DFT results

anti-rutile Ti2N
functional: revPBE
DOS near EF (about ±0.4 eV): 0.523 states/eV per atom

SrPbRuFeO6 (F-43m)
functional: AM05
DOS near EF (about ±0.4 eV): 0.519 states/eV per atom
spin polarization near EF: 31.25 %
largest atomic spin magnetic moment: 3.670 Bohr magnetons

Ti6GaAlC2 (P4/mmm), Mg substituting for Ti (site 3 of 3), 4.17% Mg
functional: GGA-PBEsol
DOS near EF (about ±0.4 eV): 0.633 states/eV per atom

WReO6 (P4/mmm), Cl substituting for O (ClO) (next to 2 W), Cl doping level: 4.17%
functional: GGA-PBEsol
DOS near EF (about ±0.4 eV): 0.216 states/eV per atom

Ti4SSe7 (Pm), P substituting for Se (site 7 of 7), 1 in 28
functional: PBE+D3(BJ)
DOS near EF (about ±0.4 eV): 0.418 states/eV per atom

Fe3CoPtNi (P3m1), neutral Ni vacancy defect (VNi), 36-site supercell
functional: r2SCAN+rVV10
DOS near EF (about ±0.4 eV): 0.669 states/eV per atom
spin polarization near EF: -59.97 %
net spin magnetisation per cell: 66.97 Bohr magnetons
largest atomic spin magnetic moment: 3.042 Bohr magnetons

Hf3Zr2N5 (C2/m), neutral N vacancy defect (VN) (next to 3 Hf and 3 Zr), 30-site supercell
functional: revPBE
DOS near EF (about ±0.4 eV): 0.326 states/eV per atom

Nb4CN3 (Cm)
functional: DFT-LDA
DOS near EF (about ±0.4 eV): 0.357 states/eV per atom